DFT results

DFT (r2SCAN) predicts that Ga5 Mo1 [No. 182] has an average Mo Bader charge of 0.14 e and an average Ga Bader charge of -0.03 e.
DFT (r2SCAN) gives Cd1 Ga1 Li3 [No. 11] an average Li Bader charge of 0.85 e, an average Cd Bader charge of -1.22 e and an average Ga Bader charge of -1.32 e.
DFT (r2SCAN) predicts that ScTiGa2 [P4/mmm] has an average Sc Bader charge of 1.25 e, an average Ti Bader charge of 0.99 e and an average Ga Bader charge of -1.12 e.
DFT (r2SCAN) predicts that Nb1 Sb1 V2 [No. 40] has an average Nb Bader charge of 0.27 e, an average V Bader charge of 0.49 e and an average Sb Bader charge of -1.25 e.
DFT (r2SCAN) predicts that Cs4Zn3F10 [Cmce] has an average Cs Bader charge of 0.92 e, an average Zn Bader charge of 1.48 e and an average F Bader charge of -0.81 e.
DFT (r2SCAN) predicts that Ba2Au6ZnAl [R-3m] has an average Ba Bader charge of 1.41 e, an average Au Bader charge of -0.89 e, an average Zn Bader charge of 0.47 e and an average Al Bader charge of 2.02 e.
r²SCAN+rVV10 gives Ra2 S2 Se2 Si1 [No. 11] an average Ra Bader charge of 1.53 e, an average Si Bader charge of 2.47 e, an average Se Bader charge of -1.33 e and an average S Bader charge of -1.43 e.
DFT (r2SCAN) predicts that Ag1 La2 Ni1 Zn1 [No. 11] has an average La Bader charge of 1.24 e, an average Ni Bader charge of -1.02 e, an average Ag Bader charge of -1.12 e and an average Zn Bader charge of -0.33 e.
r²SCAN+rVV10 predicts that I3 La3 Pb1 [No. 214] has an average Pb Bader charge of -1.97 e, an average La Bader charge of 1.46 e and an average I Bader charge of -0.81 e.
r²SCAN+rVV10 predicts that Br3 Cu1 H2 O2 Pb2 [No. 142] has an average Pb Bader charge of 1.36 e, an average Cu Bader charge of 0.51 e, an average O Bader charge of -1.24 e, an average H Bader charge of 0.58 e and an average Br Bader charge of -0.63 e.
r²SCAN+rVV10 predicts that Se [No. 154] has an average Se Bader charge of 0.00 e.
DFT (r2SCAN) predicts that Pt6 Rh1 Ti2 [No. 12] has an average Ti Bader charge of 1.64 e, an average Rh Bader charge of -0.23 e and an average Pt Bader charge of -0.51 e.
DFT (r2SCAN) predicts that Si3 Ti3 V2 [No. 193] has an average Ti Bader charge of 1.15 e, an average V Bader charge of 0.75 e and an average Si Bader charge of -1.65 e.
DFT (r2SCAN) gives As1 F1 O3 Rb2 [No. 62] an average Rb Bader charge of 0.89 e, an average As Bader charge of 2.75 e, an average O Bader charge of -1.26 e and an average F Bader charge of -0.76 e.
DFT (r2SCAN) predicts that K2 O6 U1 Zr1 [No. 225] has an average K Bader charge of 0.85 e, an average U Bader charge of 3.00 e, an average Zr Bader charge of 2.68 e and an average O Bader charge of -1.23 e.
r²SCAN+rVV10 predicts that C5H8N2O4S [No. 14] has an average C Bader charge of 0.32 e, an average H Bader charge of 0.33 e, an average O Bader charge of -1.40 e, an average N Bader charge of -1.35 e and an average S Bader charge of 4.04 e.
DFT (r2SCAN) gives Ga2 Ge1 Li2 S6 [No. 43] an average Li Bader charge of 0.91 e, an average Ga Bader charge of 1.31 e, an average Ge Bader charge of 1.45 e and an average S Bader charge of -0.98 e.
r²SCAN+rVV10 gives Nb2Se2ICl [Imm2] an average Nb Bader charge of 1.37 e, an average Se Bader charge of -0.78 e, an average I Bader charge of -0.48 e and an average Cl Bader charge of -0.70 e.
DFT (r2SCAN) gives brownmillerite Sr2In2O5 [No. 46] an average Sr Bader charge of 1.61 e, an average In Bader charge of 1.85 e and an average O Bader charge of -1.38 e.
DFT (r2SCAN) predicts that L10 CoNi has an average Co Bader charge of 0.14 e and an average Ni Bader charge of -0.14 e.
DFT (r2SCAN) gives TiNiSi-type LaPtSn [No. 62] an average La Bader charge of 1.55 e, an average Pt Bader charge of -1.55 e and an average Sn Bader charge of 0.00 e.
DFT (r2SCAN) predicts that F5 K1 Th1 [No. 15] has an average K Bader charge of 0.91 e, an average Th Bader charge of 3.03 e and an average F Bader charge of -0.79 e.
DFT (r2SCAN) predicts that Rh3BSb [P-1] has an average Rh Bader charge of -0.24 e, an average B Bader charge of 0.09 e and an average Sb Bader charge of 0.61 e.
DFT (r2SCAN) predicts that Hf2 In3 Mg1 [No. 65] has an average Mg Bader charge of 1.48 e, an average Hf Bader charge of 0.82 e and an average In Bader charge of -1.04 e.